Computed values

Q: What does r2SCAN+rVV10 give for AgLaP2Se6 (space group P-31c)?
A: The electron effective mass is 1.00 m_0.

Task: estimate the DFT (r2SCAN) result for Fe2Mg4LiH13 (space group P63/mmc).
Answer: electron effective mass 1.00 m_0

Q: What does r2SCAN+U give for PbVO5P (space group P-1)?
A: The electron effective mass is 7.70 m_0.

Q: What does DFT (r2SCAN) give for Zr2NpMg3N6 (space group C2/m)?
A: The electron effective mass is 0.46 m_0.

Q: What does r2SCAN+rVV10 give for BiAgKCl6 (space group C2)?
A: The electron effective mass is 13.00 m_0.

Q: What does r2SCAN+rVV10 give for RbCeTeSe (space group R3m)?
A: The electron effective mass is 19.00 m_0.

Task: estimate the r2SCAN+rVV10 result for LiSrGdSe3 (space group C2/m).
Answer: electron effective mass 0.42 m_0

Q: What does DFT (r2SCAN) give for Gd4GeO8 (space group Pnma)?
A: The electron effective mass is 0.59 m_0.

Task: estimate the r2SCAN+rVV10 result for C7H24NNaO5S2 (space group P-1).
Answer: electron effective mass 2.10 m_0

Task: estimate the r2SCAN+rVV10 result for HfTb2Tl2Se6 (space group C2/m).
Answer: electron effective mass 0.73 m_0

Q: What does r2SCAN+rVV10 give for KAlS4 (space group P-1)?
A: The electron effective mass is 1.80 m_0.

Q: What does r2SCAN+rVV10 give for ThTl2I2Br4 (space group C2/m)?
A: The electron effective mass is 1.70 m_0.

Q: What does DFT (r2SCAN) give for Zr3Pd3Sb4 (space group I-43d)?
A: The electron effective mass is 0.47 m_0.

Q: What does r2SCAN+U+rVV10 give for NiCs2GeBr6 (space group Fm-3m)?
A: The electron effective mass is 1.10 m_0.

Q: What does DFT (r2SCAN) give for TlNaFr2F6 (space group Fm-3m)?
A: The electron effective mass is 0.72 m_0.

Q: What does DFT (r2SCAN) give for Ti11Ba2O24 (space group P1)?
A: The electron effective mass is 7.80 m_0.

Q: What does DFT (r2SCAN) give for Pt5Ta4Ge5 (space group I-4)?
A: The electron effective mass is 0.58 m_0.

Task: estimate the r2SCAN+rVV10 result for InBiSe2 (space group R3m).
Answer: electron effective mass 0.25 m_0

Task: estimate the DFT (r2SCAN) result for Ag2Na3HP4O14 (space group P-1).
Answer: electron effective mass 13.00 m_0

Q: What does r2SCAN+U give for Cs3CeAc2O6 (space group C2/m)?
A: The electron effective mass is 0.55 m_0.

Task: estimate the DFT (r2SCAN) result for TlFeVS3 (space group P21/m).
Answer: electron effective mass 4.30 m_0

Task: estimate the r2SCAN+U result for WTlNaF6 (space group P-31c).
Answer: electron effective mass 49.00 m_0

Task: estimate the r2SCAN+rVV10 result for C26H16N6 (space group P-1).
Answer: electron effective mass 5.90 m_0

Q: What does DFT (r2SCAN) give for PdCaBa3O6 (space group R-3c)?
A: The electron effective mass is 5.50 m_0.

Task: estimate the DFT (r2SCAN) result for γ-eucryptite (LiAlSiO4) (space group Pc).
Answer: electron effective mass 0.51 m_0

Q: What does r2SCAN+rVV10 give for IrTl2LiCl6 (space group P-3m1)?
A: The electron effective mass is 1.20 m_0.

Q: What does DFT (r2SCAN) give for GaNaPH (space group P3m1)?
A: The electron effective mass is 0.32 m_0.

Q: What does DFT (r2SCAN) give for IrMg2H5 (space group I4mm)?
A: The electron effective mass is 0.53 m_0.

Task: estimate the r2SCAN+rVV10 result for H4B2O4 (space group P21/c).
Answer: electron effective mass 1.50 m_0

Q: What does DFT (r2SCAN) give for PbK2P2O7 (space group P-1)?
A: The electron effective mass is 1.30 m_0.

Q: What does DFT (r2SCAN) give for Al6Sr4PoO12 (space group I-43m)?
A: The electron effective mass is 0.36 m_0.

Task: estimate the DFT (r2SCAN) result for Ag2GeSiS4 (space group Pmn21).
Answer: electron effective mass 0.70 m_0